Q: What does r2SCAN shifted to the HSE06 gap give for Li4HoTm3S8 (R-3m) (remark: 4f levels left out)?
A: The direct absorption onset at α = 1 μm⁻¹ is 3.99 eV, the calculated energy difference ΔE (absorption onset minus band gap) is 1.06 eV, the direct absorption onset at α = 10 μm⁻¹ is 4.05 eV, the direct contribution to the absorption coefficient at 589 nm is 0.00 per μm and the ideal solar cell efficiency η (thickness L = 0.5 μm, direct absorption) is 0.1 %.